Within r2SCAN meta-GGA, a (110)-oriented HfPd₄Zn₅ surface (space group P4/mmm, #123) (thickness t = 4.4 Å) is found to have a γ_surf of 1.4 J m-2. a (010)-oriented CoCu₅Al₄ surface (space group C2/m, #12) (thickness t = 4.0 Å) was studied in HSE06 hybrid DFT (remark: doubtful: it includes the strain energy of another functional's geometry), where its γ_surf equals 1.4 J m-2. a (100)-oriented Fe₃Al₄ surface (space group I4/mmm, #139) (thickness t = 7.4 Å) was studied in MACE-MPA-0 (machine-learned potential), where its γ_surf equals 1.9 J m-2. The (100) surface of Y2Sb (space group P4/nmm) (6.6 Å film) was studied in DFT-LDA (remark: doubtful: it includes the strain energy of another functional's geometry), where its γ_surf equals 1.2 J m-2. a (11-20)-oriented RuRh₃Co₂ surface (space group P3m1, #156) (thickness t = 4.0 Å) was studied in MACE-MPA-0 (machine-learned potential), where its γ_surf equals 2.4 J m-2. Within HSE06 hybrid DFT, a (10-10)-oriented Ti₃Ir₂Ge₃ surface (space group P-62m, #189) (thickness t = 18.3 Å) (remark: doubtful: it includes the strain energy of another functional's geometry) is found to have a γ_surf of 2.2 J m-2. The (11-20) surface of VHfNbC3 (space group P3m1) (7.8 Å film) was studied in r2SCAN meta-GGA, where its γ_surf equals 3.3 J m-2. a (100)-oriented Ga₄AlSb₅ surface (space group I-4, #82) (thickness t = 9.7 Å) was studied in HSE06 hybrid DFT (remark: doubtful: it includes the strain energy of another functional's geometry), where its γ_surf equals 0.8 J m-2. Within HSE12s, a (010)-oriented CsTlF₂ surface (space group C2/m, #12) (thickness t = 8.3 Å) (remark: doubtful: it includes the strain energy of another functional's geometry) is found to have a γ_surf of 0.1 J m-2. Within r2SCAN meta-GGA, a (100)-oriented ScCuSSe surface (space group C2/m, #12) (thickness t = 6.2 Å) is found to have a γ_surf of 0.4 J m-2. a (110)-oriented RhSn₄ surface (space group Ccce, #68) (thickness t = 5.5 Å) was studied in r2SCAN meta-GGA, where its γ_surf equals 0.5 J m-2. Within DFT (PBEsol), a (110)-oriented CsUAgSe₃ surface (space group Cmcm, #63) (thickness t = 12.1 Å) is found to have a γ_surf of 0.5 J m-2. a (010)-oriented Au₆Ag₂In surface (space group C2/m, #12) (thickness t = 4.2 Å) was studied in PET-OMAD-S (machine-learned potential), where its γ_surf equals 1.1 J m-2. Within r2SCAN+D3(BJ)-ATM, a (100)-oriented Nb₄W₅ surface (space group I4/mmm, #139) (thickness t = 4.8 Å) is found to have a γ_surf of 4.1 J m-2. Within DFT (PBEsol), the (11-20) surface of CdSnO3 (space group R3c) (5.5 Å film) is found to have a γ_surf of 1.1 J m-2. Within PET-OMat-S (machine-learned potential), a (100)-oriented CdSnZn₂Te₄ surface (space group I-4, #82) (thickness t = 9.8 Å) is found to have a γ_surf of 0.2 J m-2.